Simulation summary

SnHfSr₂O₆ in #87; revPBE (remark: doubtful: it includes the strain energy of another functional's geometry); ΔE_f -2.60 eV per atom